Crystal, Symmetry, Case, Functional, Electron work function [eV]
Al1 Ge2 Si3 Zr3, #63, (131)-oriented surface, r²SCAN, 4.5